First-principles data

formula; method; result
a Σ3(112) grain boundary in Mo with its roomy atom taken out, in a 2-fold cell; PET-MAD (a learned potential); "segregation energy per defect -0.187 eV; grain boundary excess energy 2.20 J m⁻²; excess volume ΔV/A 0.447 angstrom"
Cu Σ3(111) grain boundary with S substituted at the loose site (2× supercell); r²SCAN (on a learned potential's structure, mesh ang: 32); "segregation energy per defect 0.142 eV; grain boundary excess energy 0.233 J m⁻²"
copper Σ = 3 (111) boundary with one compressed-site vacancy per 3-fold supercell; DFT-r2SCAN; "segregation energy per defect -0.0227 eV; grain boundary excess energy 1.14 J m⁻²; excess volume ΔV/A 0.504 angstrom"
O-decorated Ru (11-23) grain boundary (interstitial sites 1 and 2 occupied); PET-MAD (a learned potential); "segregation energy per defect -1.77 eV; grain boundary excess energy -0.432 J m⁻²; excess volume ΔV/A 0.702 angstrom"
Ru (11-22) grain boundary with C at interstitial site 1 and O at interstitial site 3; PET-MAD (a learned potential); "segregation energy per defect -0.61 eV; grain boundary excess energy -0.289 J m⁻²; excess volume ΔV/A 0.613 angstrom"
(11-23) ruthenium grain boundary doped with S interstitially in void 2 and substitutionally on the tightly packed Ru site; PET-MAD (a learned potential); "segregation energy per defect -0.947 eV; excess volume ΔV/A 1.05 angstrom"
a (10-12) grain boundary in Ru with C in hole 1 and C for its tight atom; PET-MAD (a learned potential); "segregation energy per defect -0.68 eV; excess volume ΔV/A 0.624 angstrom"
Σ17(530) copper grain boundary with carbon segregated to interstitial site 1; PET-MAD (a learned potential); "segregation energy per defect -0.571 eV; excess volume ΔV/A 0.338 angstrom"
Cu Σ5(310) GB with interstitial C (site 2) and substitutional S (large-volume site); PET-MAD (a learned potential); "segregation energy per defect -0.234 eV; grain boundary excess energy 0.574 J m⁻²; excess volume ΔV/A 1.29 angstrom"
Co Σ5(310) GB with C inserted into cavity 1; PET-OMATPES (a learned potential); "segregation energy per defect -0.793 eV; grain boundary excess energy 0.796 J m⁻²; excess volume ΔV/A 0.276 angstrom"
C-decorated Σ11(113) boundary in Mo (interstitial position 1); PET-MAD (a learned potential); "segregation energy per defect -2.41 eV; grain boundary excess energy 0.599 J m⁻²; excess volume ΔV/A 0.277 angstrom"
Σ7(0001) Ru twist boundary co-doped with O (interstitial site 1) and S (spacious substitutional site); PET-MAD (a learned potential); "segregation energy per defect -1.31 eV; grain boundary excess energy 0.149 J m⁻²; excess volume ΔV/A 0.478 angstrom"
Ru (10-12) grain boundary with C at interstitial site 3 and substitutional S at the tight site; PET-MAD (a learned potential); "segregation energy per defect -0.319 eV; grain boundary excess energy 0.142 J m⁻²; excess volume ΔV/A 0.947 angstrom"